DFT results

- gaseous Al(C2H5)Br2: PBE0-D3(BJ) Al–Br distance, centre to ligand 2.248 Å, Al–C distance, centre to ligand 1.94 Å, intrinsic atomic orbital (IAO) charge on the central Al 0.92 e, net Bader charge on the Al center 2.28 e
- an intermediate of the gas-phase ligand exchange ScBr3 + AlH3 → ScHBr2 + AlH2Br, singlet, with both the old and the new bonds: ωB97X-D3(BJ) separation of the aluminum and bromine atoms between which the reaction forms a bond 2.48 Å, Al–Br Mayer BO (bond made in the reaction) 0.56
- gaseous AlBr2Cl: PBE0-D3(BJ) Al–Br distance, centre to ligand 2.223 Å, Al–Cl distance, centre to ligand 2.072 Å, intrinsic atomic orbital (IAO) charge on the central Al 0.90 e, net Bader charge on the Al center 2.34 e
- gaseous AlBr3, name: aluminium tribromide: ωB97X-D3(BJ) r(Al-Br) (center to ligand) 2.219 Å, ∠Br–Al–Br 120 deg
- gaseous AlBr3(NCMe), name: (acetonitrile)tribromoaluminium: ωB97X-D3(BJ) r(Al-Br) (center to ligand) 2.261 Å, aluminum–nitrogen distance 1.976 Å, ∠Br–Al–Br 116 deg, smallest bromine–aluminum–nitrogen angle 101 deg, largest Br–Al–N bond angle 102 deg
- product complex (PC) for the ligand exchange BBr3(g) + AlH(CH3)2(g) → BHBr2(g) + Al(CH3)2Br(g), 2S+1 = 1: ωB97X-D3(BJ) separation of the aluminum and bromine atoms between which the reaction forms a bond 2.46 Å, Al–Br Mayer BO (bond made in the reaction) 0.59
- intermediate minimum on the potential energy surface for the gas-phase ligand exchange TaBr5 + AlCl3 → TaBr4Cl + AlBrCl2, total spin 0, having both the existing and the new bonds: ωB97X-D3(BJ) separation of the aluminum and bromine atoms between which the reaction forms a bond 2.37 Å, Al–Br Mayer BO (bond made in the reaction) 0.74
- gaseous AlBr3(OMe2): PBE0-D3(BJ) Al-Br bond distance, center to ligand 2.275 Å, Al-O bond distance, center to ligand 1.920 Å, IAO charge on the central Al 0.82 e, q_Bader(Al), central atom 2.39 e